According to N12, BaCa3Ge8 (space group R32) (-4.5% uniaxial strain along [0001]) has a volume of 24 Å^3/atom. At the r2SCAN meta-GGA level, CaMnCr4Se8 (space group F-43m) (+0.5% uniaxial strain along [111]) shows a volume of 23 Å^3/atom. According to r2SCAN meta-GGA, PbZn3Se2STe (space group Cm) has a volume of 26 Å^3/atom. According to MS0, TlAgS (space group P-6m2) has a volume of 24 Å^3/atom.